Task: estimate the DFT (LDA) result for MgCdZn2TeSe3 [Cm] (+2.25% shear strain between [010] and [001]).
Answer: strain-induced change in total energy 0.887 meV/atom and τ 0.510 GPa

Task: estimate the BEEF-vdW result for SrLi2O2 [I41/amd].
Answer: formation energy per atom -2.15 eV per atom

Q: What does PET-OMat-S (machine-learned potential) give for Mn3Al2Nb [P4/mmm]?
A: The lowest q = 0 optical phonon frequency ν_opt (minus sign if imaginary) is 128.4 cm^-1.

Q: What does N12 give for Ti2PbMgO6 [Pmm2] (remark: doubtful)?
A: The conduction-band effective mass is 1.07 mₑ.

Task: estimate the DFT-PBEsol result for ordered Na0.5Li0.5HgI3 [Cm].
Answer: average electronic part of the relative permittivity 5.186 and orientationally averaged refractive index in the long-wavelength limit 2.277

Q: What does OFR2 give for ordered Zr0.5Ti0.5N [P-6m2]?
A: The calculated bandgap energy is 0.00 eV.

Task: estimate the r2SCAN+D3(BJ) result for ordered KLiSe0.5Te0.5 [P4mm] (+1.2% strain applied along the [110] axis).
Answer: lowest q = 0 optical phonon frequency ν_opt (minus sign if imaginary) 81.48 cm^-1, average electronic part of the relative permittivity 3.948 and orientationally averaged refractive index in the long-wavelength limit 1.987

Task: estimate the mBJ result for PbSnCa6NF [F-43m].
Answer: conduction-band effective mass 0.10 mₑ

Task: estimate the PET-OMAD-S (machine-learned potential) result for Ge9C5 [R3m].
Answer: cell volume per atom 14.5 Å³ per atom

Q: What does DFT-PBEsol give for LuCuAl [P63mc] (on the lattice of LuCuSn)?
A: The DOS within ~0.2 eV of E_F is 0.597 states/eV per atom, the isotropically averaged Drude plasma energy is 5.530 eV, the intraband plasma energy for polarisation parallel to the basal plane is 4.844 eV, the unscreened plasma frequency along c is 6.696 eV, the product of resistivity and electron mean free path, averaged over directions is 10.68 10⁻¹⁶ Ω m² and the in-plane ρ_0 × λ (⊥ c) is 13.94 10⁻¹⁶ Ω m².

Task: estimate the PBEsol+D3(BJ) result for ordered ZnSe0.125Te0.875 [P-4m2].
Answer: cell volume per atom 26.2 Å³ per atom

Task: estimate the DFT-r2SCAN result for ordered In0.5Ga0.5P [P3m1] (-0.75% strain applied along the [1-100] axis).
Answer: lattice constant a 3.981 Å, unit-cell edge length c 6.627 Å, D_calc 4.478 g/cc, mean NN distance 2.409 Å, shortest Ga–X distance (X in the first shell) 2.361 Å and longest Ga–X distance (X = first-shell neighbor) 2.425 Å

Task: estimate the DFT-r2SCAN result for AlNaCs2Cl6 [Fm-3m].
Answer: total (electronic + ionic) dielectric constant 6.7

Q: What does DFT-PBEsol give for FrCs3Pt2H4 [Amm2] (remark: doubtful)?
A: The reciprocal of the direction-averaged inverse hole effective mass is 1.028 mₑ.

Q: What does DFT (LDA) give for AlPt7 [Fm-3m] (lattice parameters set to Ir7Al values)?
A: The calculated bandgap energy is 0.00 eV.

Task: estimate the DFT-PBEsol result for ordered CsSbSe0.5Te1.5 [P1].
Answer: cell volume per atom 43.5 Å³ per atom